rev-vdW-DF2 gives ScZn3InO6 (R3m) a formation energy of -2.06 eV per atom. SCAN gives Ni₂AuSi (#123) a formation energy of -0.19 eV per atom. GGA-PBEsol predicts that Ti3SiN2 (P63/mmc) has a formation energy of -1.56 eV per atom. r2SCAN+D3(BJ)+SOC predicts that BaCa4Cd (P4/mmm) has a formation energy of -0.10 eV per atom. r²SCAN predicts that Au2Ga (P63/mmc) has a formation energy of -0.12 eV per atom. HSE predicts that NbNi₂ (#191) (remark: doubtful: it includes the strain energy of another functional's geometry) has a formation energy of -0.05 eV per atom. r²SCAN gives GaB₂N₂P (#119) a formation energy of -0.40 eV per atom. r²SCAN predicts that Y₃Ni₂CuAl₃ (#189) has a formation energy of -0.56 eV per atom. BEEF-vdW gives TiRuC (#31) a formation energy of -0.43 eV per atom. GGA-PBEsol gives PtIrSi (#216) a formation energy of -0.69 eV per atom. SevenNet-l3i5 (machine-learned potential) gives SrRhSn (#129) a formation energy of -0.67 eV per atom. r²SCAN gives Ag₅InO₄ (#10) a formation energy of -0.48 eV per atom.